HSE06 predicts that a molecule of O₂ occupying an interstice in an amorphous oxide of Ga and Zn in the atomic ratio 1:2 (adjacent to a void, where the 0 charge state is a spin-triplet O₂ molecule with one O coordinated to no cation and the other to Zn at 2.49 Å, Fermi energy at the conduction band edge, with respect to gaseous O₂) (remark: a learned potential made the glass; not checked against measurements, and a related check on crystals missed; without dispersion; one site in one model) has a formation energy (charge 0) of 0.49 eV, a formation energy (charge -1) of -0.22 eV and a formation energy (charge -2) of -0.83 eV.

r2SCAN predicts that an O atom (bonded to 2 In and 2 Zn; 3.58 Å from the defect) at an O vacancy holding two H (charge +2; as one H on metal and a hydroxyl; the missing O was bonded to 3 In and 1 Zn; nearest metals Zn at 1.7 Å, In at 2.0 Å, In at 2.6 Å, In at 3.0 Å and In at 3.6 Å) in amorphous oxide of In and Zn in the atomic ratio 1:3 (remark: not checked against measurements; a learned potential made the glass; without the cell's charged background, about 0.2 eV higher per unit of positive charge; with the core hole its sign may differ) has an initial-state O 1s binding-energy shift (relative to its element's mean in the defect-free film) of 0.12 eV and an initial-state O 1s binding-energy shift (relative to the same atom without the defect) of 0.21 eV.

transition-state theory with Eckart tunneling on ωB97M-V//ωB97X-D3(BJ) gives the gas-phase formation of NbH₄Cl and SiH₃Cl from NbH₃Cl₂ and SiH₄ via ligand exchange (remark: not checked against measurements) a log10 of the reaction probability per collision (100 °C, high-pressure limit) of -15.9, a log10 of the reaction probability per collision (200 °C, high-pressure limit) of -13.2, a log10 of the reaction probability per collision (300 °C, high-pressure limit) of -11.8 and a log10 of the reaction probability per collision (400 °C, high-pressure limit) of -10.7.

PBEsol predicts that the band of the symmetric N-H stretch of NH2 bonded to two Hf (3 modes per cell) at the reacting site before the step N-H* + HfCl4 → N-HfCl3* + HCl on aminated monoclinic-phase HfO₂(001) surface with 3.8 nm⁻² bridging NH₂ plus 3.8 nm⁻² bridging OH (computational cell 1.1 nm² in area) has a mean length of the stretching bonds of 1.024 Å.